When a Fe_Ge center in CaGe₂O₅ [P1̄, No. 2] (1b site (0, 0, 0.5), under growth conditions most favorable to the defect) is calculated with r²SCAN with HSE06 band edges, the formation energy with Fermi level in mid gap is 1.10 eV.

We ran r²SCAN with HSE06 band edges on a Hᵢ center in BaGaF₅ [P2₁2₁2₁, No. 19] (under the most favorable growth conditions for the defect) and found that its formation energy with Fermi level in mid gap is 0.57 eV.